{"compound": "SrY2Sn9", "space_group": "P4/mmm", "method": "DFT-r2SCAN", "G [GPa]": 21.5, "Young's modulus E [GPa]": 57.2, "Poisson's ratio σ": 0.33, "density ρ [g/cc]": 6.91, "bulk modulus B [GPa]": 55.9, "Ranganathan–Ostoja-Starzewski anisotropy index": 0.82}
{"compound": "Ba2ZnGe3", "space_group": "P63/mmc", "method": "DFT-r2SCAN", "G [GPa]": 30.7, "Young's modulus E [GPa]": 75.6, "Poisson's ratio σ": 0.23, "density ρ [g/cc]": 5.56, "bulk modulus B [GPa]": 46.8, "Ranganathan–Ostoja-Starzewski anisotropy index": 0.11}
{"compound": "Pd3AgSb", "space_group": "P21/m", "method": "DFT-r2SCAN", "G [GPa]": 22.8, "Young's modulus E [GPa]": 64.8, "Poisson's ratio σ": 0.42, "density ρ [g/cc]": 11, "bulk modulus B [GPa]": 129, "Ranganathan–Ostoja-Starzewski anisotropy index": 3.3}
{"compound": "Sr6Bi2Al12O27", "space_group": "R3", "method": "DFT-r2SCAN", "G [GPa]": 50.7, "Young's modulus E [GPa]": 128, "Poisson's ratio σ": 0.26, "density ρ [g/cc]": 4.33, "bulk modulus B [GPa]": 89.8, "Ranganathan–Ostoja-Starzewski anisotropy index": 0.05}
{"compound": "La3Au2Al7", "space_group": "R-3m", "method": "DFT-r2SCAN", "G [GPa]": 52.0, "Young's modulus E [GPa]": 130, "Poisson's ratio σ": 0.25, "density ρ [g/cc]": 6.58, "bulk modulus B [GPa]": 84.8, "Ranganathan–Ostoja-Starzewski anisotropy index": 0.15}
{"compound": "BaIr2In9", "space_group": "P6/mmm", "method": "DFT-r2SCAN", "G [GPa]": 34.3, "Young's modulus E [GPa]": 88.2, "Poisson's ratio σ": 0.29, "density ρ [g/cc]": 8.65, "bulk modulus B [GPa]": 67.0, "Ranganathan–Ostoja-Starzewski anisotropy index": 0.18}
{"compound": "scandium monogermanide (ScGe)", "space_group": "I41/amd", "method": "DFT-r2SCAN", "G [GPa]": 54.1, "Young's modulus E [GPa]": 137, "Poisson's ratio σ": 0.26, "density ρ [g/cc]": 5.12, "bulk modulus B [GPa]": 95.6, "Ranganathan–Ostoja-Starzewski anisotropy index": 1.4}
{"compound": "Au4InSnSb2", "space_group": "I4/mmm", "method": "DFT-r2SCAN", "G [GPa]": 14.1, "Young's modulus E [GPa]": 40.1, "Poisson's ratio σ": 0.42, "density ρ [g/cc]": 11.4, "bulk modulus B [GPa]": 84.1, "Ranganathan–Ostoja-Starzewski anisotropy index": 36}